MgY2Sc (P4mm), neutral Mg interstitial, 32-atom cell; r2SCAN+SOC; electronic density of states near the Fermi level (within about 0.4 eV): 1.231 states/eV per atom